DFT results

amorphous In-Zn oxide (In:Zn = 2:1), O atom (neighbours In at 2.08 Å (which has 4 O), In at 2.22 Å (6 O), In at 2.25 Å (6 O), In at 2.31 Å (5 O)), defect-free, quenched sample 8, 1 eV broadening, energy scale calibrated to ZnO's measured peak by r²SCAN with half a core hole (remark: such values missed their lab check; a learned potential made the glass) -> O K-edge absorption onset at a cross section of 0.25 Mb 531.29 eV, centroid energy of the O K-edge absorption spectrum between 528 and 548 eV 538.46 eV, photon energy of the 1st of 3 absorption maxima at the oxygen K edge 533.7 eV, energy of the 2nd of 3 peaks in the O K-edge XANES 538.6 eV, O K-edge XAS peak energy E_peak (3rd of 3) 546.6 eV
amorphous In-Ga-O with In:Ga = 2:1, O atom (neighbours Ga at 1.86 Å (which has 4 O), In at 2.11 Å (5 O), In at 2.11 Å (6 O); 2.78 Å from the defect) at an O vacancy (charge +2; the missing O was bonded to 3 In and 1 Ga; nearest metals In at 2.4 Å, Ga at 2.5 Å, In at 2.5 Å, In at 2.6 Å and Ga at 3.3 Å), 1 eV broadening, energies calibrated against the measured ZnO peak by r²SCAN with a full core hole (remark: such values missed their lab check; a learned potential made the glass; includes a lasting rearrangement of the glass) -> O K-edge absorption onset at a cross section of 0.25 Mb 531.74 eV, centroid energy of the O K-edge absorption spectrum between 528 and 548 eV 538.48 eV, photon energy of the 1st of 4 absorption maxima at the oxygen K edge 533.8 eV, energy of the 2nd of 4 peaks in the O K-edge XANES 536.3 eV, O K-edge XAS peak energy E_peak (3rd of 4) 538.5 eV, E_peak (O K-edge XAS, peak 4 of 4) 542.0 eV
amorphous 1:1:2 indium-gallium-zinc oxide, O atom (of a hydroxyl; neighbours Zn at 2.05 Å (which has 5 O), Zn at 2.06 Å (4 O), In at 2.37 Å (5 O); H at 0.966 Å; 0.97 Å from the defect) at interstitial H (charge +1; as a hydroxyl; nearest metals Zn at 2.5 Å, Zn at 2.6 Å, In at 2.8 Å, Zn at 2.8 Å and Zn at 2.9 Å), 1 eV broadening, energies calibrated against the measured ZnO peak by LAK with a full core hole on r²SCAN geometries (remark: such values missed their lab check; a learned potential made the glass) -> O K-edge absorption onset at a cross section of 0.25 Mb 532.64 eV, centroid energy of the O K-edge absorption spectrum between 528 and 548 eV 539.03 eV, photon energy of the 1st of 3 absorption maxima at the oxygen K edge 534.7 eV, energy of the 2nd of 3 peaks in the O K-edge XANES 538.7 eV, O K-edge XAS peak energy E_peak (3rd of 3) 546.7 eV
low-density amorphous InGaZnO₄ (5.24 g/cm³), O atom (neighbours Ga at 1.85 Å (which has 4 O), Zn at 2.10 Å (4 O), In at 2.22 Å (5 O), In at 2.25 Å (5 O)), pristine, quenched model 7, 1 eV broadening, energies calibrated against the measured ZnO peak by r²SCAN with a full core hole (remark: such values missed their lab check; a learned potential made the glass) -> O K-edge absorption onset at a cross section of 0.25 Mb 532.15 eV, centroid energy of the O K-edge absorption spectrum between 528 and 548 eV 538.50 eV, photon energy of the 1st of 4 absorption maxima at the oxygen K edge 533.8 eV, energy of the 2nd of 4 peaks in the O K-edge XANES 537.2 eV, O K-edge XAS peak energy E_peak (3rd of 4) 539.3 eV, E_peak (O K-edge XAS, peak 4 of 4) 541.6 eV
amorphous In-Zn-O with In:Zn = 1:3, O atom (of those within 4 Å) whose 1s level changes most at an O vacancy (charge +2) by LAK with a full core hole on r²SCAN geometries (remark: such values missed their lab check; a learned potential made the glass; some sites include a lasting rearrangement of the glass) -> mean O K-edge absorption onset over the 8 sites bonded to 4 Zn (cross-section threshold 0.25 Mb, 1 eV broadening, calibrated to the measured ZnO peak) 531.42 eV, O K-edge XAS centroid (528–548 eV, 1 eV broadening, calibrated to the measured ZnO peak, averaged over 34 sites) 538.40 eV, min E_centroid across 34 sites for O K-edge XAS (528–548 eV, 1 eV broadening, calibrated on the measured ZnO peak) 537.50 eV, centroid energy Ec of the O K-edge X-ray absorption spectrum (integration window 528–548 eV, 1 eV broadening, measured ZnO peak as energy calibrant, largest value for 34 sites) 539.08 eV, 1-sigma spread of the intensity-weighted mean energy of the O K-edge absorption over 34 sites 0.30 eV, spectral centroid Ec of the O K-edge absorption over 528–548 eV at 1 eV broadening, calibrated using the measured ZnO peak and averaged over the 8 sites with 2 In + 2 Zn coordination 538.21 eV
amorphous 3:1:2 indium-gallium-zinc oxide, O atom (neighbours Ga at 1.82 Å (which has 4 O), Zn at 1.91 Å (4 O), In at 2.13 Å (6 O)), pristine, quenched model 7, 1 eV broadening, energies calibrated against the measured ZnO peak by LAK with a full core hole on r²SCAN geometries (remark: such values missed their lab check; a learned potential made the glass) -> O K-edge absorption onset at a cross section of 0.25 Mb 532.13 eV, centroid energy of the O K-edge absorption spectrum between 528 and 548 eV 538.39 eV, photon energy of the 1st of 2 absorption maxima at the oxygen K edge 534.4 eV, energy of the 2nd of 2 peaks in the O K-edge XANES 536.7 eV
amorphous Ga-Zn-O with Ga:Zn = 2:1, O atom (neighbours Zn at 1.81 Å (which has 4 O), Zn at 1.84 Å (4 O), Zn at 1.91 Å (5 O)), pristine, quenched model 2, 1 eV broadening, energies calibrated against the measured ZnO peak by LAK with a full core hole on r²SCAN geometries (remark: such values missed their lab check; a learned potential made the glass) -> O K-edge absorption onset at a cross section of 0.25 Mb 531.26 eV, centroid energy of the O K-edge absorption spectrum between 528 and 548 eV 539.06 eV, photon energy of the 1st of 4 absorption maxima at the oxygen K edge 535.0 eV, energy of the 2nd of 4 peaks in the O K-edge XANES 537.7 eV, O K-edge XAS peak energy E_peak (3rd of 4) 539.5 eV, E_peak (O K-edge XAS, peak 4 of 4) 545.5 eV
amorphous 3:2:1 indium-gallium-zinc oxide, O atom (of a hydroxyl; neighbours Ga at 1.88 Å (which has 4 O), Zn at 2.07 Å (5 O); H at 0.969 Å; 0.97 Å from the defect) at interstitial H (charge +1; as a hydroxyl; nearest metals Ga at 2.4 Å, Zn at 2.5 Å, Ga at 2.8 Å, Zn at 2.9 Å and Ga at 3.1 Å), 1 eV broadening, energies calibrated against the measured ZnO peak by LAK with a full core hole on r²SCAN geometries (remark: such values missed their lab check; a learned potential made the glass) -> O K-edge absorption onset at a cross section of 0.25 Mb 533.79 eV, centroid energy of the O K-edge absorption spectrum between 528 and 548 eV 539.17 eV, energy of the absorption maximum in the single-peaked O K-edge spectrum 535.9 eV
Ga₂O₃ in the amorphous state, O atom (neighbours Ga at 1.88 Å (which has 4 O), Ga at 1.93 Å (4 O), Ga at 1.94 Å (5 O); 2.36 Å from the defect) at an O vacancy (charge 0; the missing O was bonded to 3 Ga; nearest metals Ga at 1.5 Å, Ga at 1.6 Å, Ga at 2.1 Å, Ga at 3.2 Å and Ga at 3.4 Å), 1 eV broadening, energies calibrated against the measured ZnO peak by r²SCAN with a full core hole (remark: such values missed their lab check; a learned potential made the glass) -> O K-edge absorption onset at a cross section of 0.25 Mb 532.06 eV, centroid energy of the O K-edge absorption spectrum between 528 and 548 eV 538.76 eV, photon energy of the 1st of 4 absorption maxima at the oxygen K edge 534.8 eV, energy of the 2nd of 4 peaks in the O K-edge XANES 536.2 eV, O K-edge XAS peak energy E_peak (3rd of 4) 538.0 eV, E_peak (O K-edge XAS, peak 4 of 4) 540.2 eV
amorphous Ga-Zn-O with Ga:Zn = 1:1, O atom (neighbours Ga at 1.79 Å (which has 4 O), Ga at 1.80 Å (4 O)), quench 8, defect-free, rearranged to lower energy, 1 eV broadening, energies calibrated to expt. ZnO peak by LAK with a full core hole on r²SCAN geometries (remark: such values missed their lab check; a learned potential made the glass) -> O K-edge absorption onset at a cross section of 0.25 Mb 531.67 eV, centroid energy of the O K-edge absorption spectrum between 528 and 548 eV 538.50 eV, photon energy of the 1st of 6 absorption maxima at the oxygen K edge 532.9 eV, energy of the 2nd of 6 peaks in the O K-edge XANES 534.7 eV, O K-edge XAS peak energy E_peak (3rd of 6) 536.6 eV, E_peak (O K-edge XAS, peak 4 of 6) 539.2 eV
amorphous In-Zn oxide (In:Zn = 5:1), O atom (neighbours In at 2.12 Å (which has 6 O), In at 2.15 Å (5 O), In at 2.18 Å (6 O)), defect-free, quenched sample 1, 1 eV broadening, energy scale calibrated to ZnO's measured peak by LAK with a full core hole on r²SCAN geometries (remark: such values missed their lab check; a learned potential made the glass) -> O K-edge absorption onset at a cross section of 0.25 Mb 530.80 eV, centroid energy of the O K-edge absorption spectrum between 528 and 548 eV 538.03 eV, photon energy of the 1st of 2 absorption maxima at the oxygen K edge 532.9 eV, energy of the 2nd of 2 peaks in the O K-edge XANES 537.6 eV
amorphous In-Ga-O with In:Ga = 3:1, O atom (neighbours Ga at 1.85 Å (which has 4 O), In at 2.10 Å (6 O), In at 2.24 Å (6 O)), pristine, quenched model 5, 1 eV broadening, energies calibrated against the measured ZnO peak by LAK with a full core hole on r²SCAN geometries (remark: such values missed their lab check; a learned potential made the glass) -> O K-edge absorption onset at a cross section of 0.25 Mb 531.80 eV, centroid energy of the O K-edge absorption spectrum between 528 and 548 eV 538.01 eV, photon energy of the 1st of 3 absorption maxima at the oxygen K edge 533.7 eV, energy of the 2nd of 3 peaks in the O K-edge XANES 540.6 eV, O K-edge XAS peak energy E_peak (3rd of 3) 545.0 eV
amorphous In-Ga-Zn oxide (In:Ga:Zn = 1:4:1), O atom (neighbours Ga at 1.83 Å (which has 4 O), Ga at 1.87 Å (5 O), Ga at 2.01 Å (6 O)), defect-free, quenched sample 2, 1 eV broadening, energy scale calibrated to ZnO's measured peak by LAK with a full core hole on r²SCAN geometries (remark: such values missed their lab check; a learned potential made the glass) -> O K-edge absorption onset at a cross section of 0.25 Mb 532.95 eV, centroid energy of the O K-edge absorption spectrum between 528 and 548 eV 539.06 eV, photon energy of the 1st of 2 absorption maxima at the oxygen K edge 535.6 eV, energy of the 2nd of 2 peaks in the O K-edge XANES 540.4 eV
amorphous In-Ga-Zn oxide (In:Ga:Zn = 1:2:1), mean spectrum of 64 random O atoms, defect-free, 1 eV broadening, energy scale calibrated to ZnO's measured peak by r²SCAN with a full core hole (remark: such values missed their lab check; a learned potential made the glass) -> O K-edge absorption onset at a cross section of 0.25 Mb 532.18 eV, centroid energy of the O K-edge absorption spectrum between 528 and 548 eV 538.62 eV, energy of the absorption maximum in the single-peaked O K-edge spectrum 534.4 eV
amorphous In-Zn oxide (In:Zn = 1:5), O atom (neighbours Zn at 1.93 Å (which has 4 O), Zn at 1.94 Å (4 O), Zn at 2.01 Å (5 O), Zn at 2.18 Å (5 O)), defect-free, quenched sample 2, 1 eV broadening, energy scale calibrated to ZnO's measured peak by LAK with a full core hole on r²SCAN geometries (remark: such values missed their lab check; a learned potential made the glass) -> O K-edge absorption onset at a cross section of 0.25 Mb 531.81 eV, centroid energy of the O K-edge absorption spectrum between 528 and 548 eV 538.41 eV, photon energy of the 1st of 3 absorption maxima at the oxygen K edge 533.9 eV, energy of the 2nd of 3 peaks in the O K-edge XANES 536.1 eV, O K-edge XAS peak energy E_peak (3rd of 3) 543.3 eV
amorphous 1:3:6 indium-gallium-zinc oxide, O atom (neighbours Ga at 1.86 Å (which has 4 O), Ga at 1.89 Å (4 O), In at 2.17 Å (7 O); 3.36 Å from the defect) at an O vacancy (charge +2; the missing O was bonded to 1 Ga and 2 Zn; nearest metals Zn at 2.3 Å, Zn at 2.4 Å, Zn at 2.9 Å, Ga at 3.0 Å and Ga at 3.1 Å), 1 eV broadening, energies calibrated against the measured ZnO peak by r²SCAN with half a core hole (remark: such values missed their lab check; a learned potential made the glass; includes a lasting rearrangement of the glass) -> O K-edge absorption onset at a cross section of 0.25 Mb 532.77 eV, centroid energy of the O K-edge absorption spectrum between 528 and 548 eV 538.81 eV, photon energy of the 1st of 3 absorption maxima at the oxygen K edge 535.4 eV, energy of the 2nd of 3 peaks in the O K-edge XANES 538.9 eV, O K-edge XAS peak energy E_peak (3rd of 3) 545.6 eV
amorphous In-Ga-Zn oxide (In:Ga:Zn = 2:2:1), O atom (neighbours Zn at 1.91 Å (which has 4 O), Zn at 1.95 Å (5 O), In at 2.05 Å (5 O)), defect-free, quenched sample 5, rearranged to a lower form, 1 eV broadening, energy scale calibrated to ZnO's measured peak by LAK with a full core hole on r²SCAN geometries (remark: such values missed their lab check; a learned potential made the glass) -> O K-edge absorption onset at a cross section of 0.25 Mb 530.84 eV, centroid energy of the O K-edge absorption spectrum between 528 and 548 eV 538.35 eV, photon energy of the 1st of 4 absorption maxima at the oxygen K edge 534.5 eV, energy of the 2nd of 4 peaks in the O K-edge XANES 536.4 eV, O K-edge XAS peak energy E_peak (3rd of 4) 541.2 eV, E_peak (O K-edge XAS, peak 4 of 4) 547.0 eV
amorphous Ga-Zn-O with Ga:Zn = 1:2, O atom (neighbours Ga at 1.80 Å (which has 4 O), Ga at 1.83 Å (4 O), Zn at 1.96 Å (4 O)), pristine, quenched model 7, 1 eV broadening, energies calibrated against the measured ZnO peak by LAK with a full core hole on r²SCAN geometries (remark: such values missed their lab check; a learned potential made the glass) -> O K-edge absorption onset at a cross section of 0.25 Mb 532.70 eV, centroid energy of the O K-edge absorption spectrum between 528 and 548 eV 538.77 eV, photon energy of the 1st of 2 absorption maxima at the oxygen K edge 537.0 eV, energy of the 2nd of 2 peaks in the O K-edge XANES 542.9 eV
amorphous 2:1:3 indium-gallium-zinc oxide, O atom (neighbours Ga at 1.86 Å (which has 4 O), Zn at 1.96 Å (4 O), Zn at 2.05 Å (4 O), In at 2.26 Å (6 O)), pristine, quenched model 3, 1 eV broadening, energies calibrated against the measured ZnO peak by r²SCAN with a full core hole (remark: such values missed their lab check; a learned potential made the glass) -> O K-edge absorption onset at a cross section of 0.25 Mb 532.51 eV, centroid energy of the O K-edge absorption spectrum between 528 and 548 eV 538.60 eV, photon energy of the 1st of 2 absorption maxima at the oxygen K edge 534.4 eV, energy of the 2nd of 2 peaks in the O K-edge XANES 537.8 eV
In₂O₃ in the amorphous state, O atom (neighbours In at 2.09 Å (which has 5 O), In at 2.18 Å (6 O), In at 2.22 Å (6 O), In at 2.27 Å (6 O)), pristine, quenched model 7, 1 eV broadening, energies calibrated against the measured ZnO peak by r²SCAN with a full core hole (remark: such values missed their lab check; a learned potential made the glass) -> O K-edge absorption onset at a cross section of 0.25 Mb 531.75 eV, centroid energy of the O K-edge absorption spectrum between 528 and 548 eV 537.88 eV, photon energy of the 1st of 3 absorption maxima at the oxygen K edge 533.4 eV, energy of the 2nd of 3 peaks in the O K-edge XANES 536.9 eV, O K-edge XAS peak energy E_peak (3rd of 3) 538.5 eV
amorphous 2:3:1 indium-gallium-zinc oxide, O atom (neighbours Ga at 1.82 Å (which has 4 O), In at 2.05 Å (5 O), In at 2.15 Å (6 O); 1.91 Å from the defect) at an O vacancy (charge +2; the missing O was bonded to 2 In, 1 Ga and 1 Zn; nearest metals In at 2.3 Å, In at 2.6 Å, Zn at 2.7 Å, Ga at 2.7 Å and In at 3.4 Å), 1 eV broadening, energies calibrated against the measured ZnO peak by LAK with a full core hole on r²SCAN geometries (remark: such values missed their lab check; a learned potential made the glass) -> O K-edge absorption onset at a cross section of 0.25 Mb 531.86 eV, centroid energy of the O K-edge absorption spectrum between 528 and 548 eV 538.54 eV, photon energy of the 1st of 4 absorption maxima at the oxygen K edge 533.5 eV, energy of the 2nd of 4 peaks in the O K-edge XANES 535.0 eV, O K-edge XAS peak energy E_peak (3rd of 4) 538.8 eV, E_peak (O K-edge XAS, peak 4 of 4) 544.5 eV
amorphous Ga-Zn oxide (Ga:Zn = 5:1), O atom (neighbours Ga at 1.85 Å (which has 4 O), Ga at 1.85 Å (4 O), Zn at 1.99 Å (5 O)), defect-free, quenched sample 6, 1 eV broadening, energy scale calibrated to ZnO's measured peak by r²SCAN with half a core hole (remark: such values missed their lab check; a learned potential made the glass) -> O K-edge absorption onset at a cross section of 0.25 Mb 532.82 eV, centroid energy of the O K-edge absorption spectrum between 528 and 548 eV 539.32 eV, photon energy of the 1st of 3 absorption maxima at the oxygen K edge 534.5 eV, energy of the 2nd of 3 peaks in the O K-edge XANES 538.7 eV, O K-edge XAS peak energy E_peak (3rd of 3) 544.5 eV
amorphous In-Ga oxide (In:Ga = 1:5), O atom (neighbours Ga at 1.84 Å (which has 4 O), Ga at 1.90 Å (5 O), In at 2.15 Å (5 O)), defect-free, quenched sample 8, 1 eV broadening, energy scale calibrated to ZnO's measured peak by LAK with a full core hole on r²SCAN geometries (remark: such values missed their lab check; a learned potential made the glass) -> O K-edge absorption onset at a cross section of 0.25 Mb 532.04 eV, centroid energy of the O K-edge absorption spectrum between 528 and 548 eV 539.08 eV, photon energy of the 1st of 4 absorption maxima at the oxygen K edge 534.1 eV, energy of the 2nd of 4 peaks in the O K-edge XANES 536.9 eV, O K-edge XAS peak energy E_peak (3rd of 4) 540.9 eV, E_peak (O K-edge XAS, peak 4 of 4) 544.4 eV
amorphous In-Ga-O with In:Ga = 1:1, O atom (of a hydroxyl; neighbours In at 2.22 Å (which has 5 O), In at 2.23 Å (5 O), In at 2.23 Å (6 O); H at 1.019 Å; 1.02 Å from the defect) at interstitial H (charge +1; as a hydroxyl; nearest metals Ga at 2.4 Å, In at 2.6 Å, In at 2.6 Å, In at 2.7 Å and In at 2.9 Å), 1 eV broadening, energies calibrated against the measured ZnO peak by LAK with a full core hole on r²SCAN geometries (remark: such values missed their lab check; a learned potential made the glass) -> O K-edge absorption onset at a cross section of 0.25 Mb 533.03 eV, centroid energy of the O K-edge absorption spectrum between 528 and 548 eV 539.63 eV, photon energy of the 1st of 4 absorption maxima at the oxygen K edge 534.0 eV, energy of the 2nd of 4 peaks in the O K-edge XANES 538.3 eV, O K-edge XAS peak energy E_peak (3rd of 4) 540.0 eV, E_peak (O K-edge XAS, peak 4 of 4) 546.2 eV